Calculated properties

* H at the Σ11 (113)[1-10] symmetric tilt grain boundary in fcc Ag, one solute atom per 0.70 nm²: PBEsol (remark: the same calculation in r2SCAN missed its lab check) solute binding energy at the most stable site relative to an interstitial site in bulk Ag, negative if bound -0.09 eV